Calculated properties

formula	method	remark	d-band center εd (top-layer Cu, vs. EF) [eV]
Cu(100) with Mg in a quarter of its top layer	r2SCAN+rVV10	the added element's arrangement is assumed	-2.71